DFT results

optB88-vdW gives I_Te (site 1 of 3) in Hg6 S1 Se2 Te3 in P1, No. 1 (1 out of 9) (remark: doubtful: it includes the strain energy of another functional's geometry) a ΔE_sub of -0.56 eV.
HSE06 gives Sb_As (site 1 of 2) in As1 Ga3 N1 P1 in Cm, No. 8 (1 out of 6) (remark: doubtful: it includes the strain energy of another functional's geometry) a ΔE_sub of 1.12 eV.
PBEsol gives Y_In in rock-salt indium phosphide (1 out of 16) (remark: doubtful) a ΔE_sub of -2.66 eV.
PET-OMat-S (machine-learned potential) predicts that Si_C (next to 3 Ta and 3 Zr) in C2 N1 Ta1 Zr2 in P3m1, No. 156 (1 out of 8) has a ΔE_sub of 3.04 eV.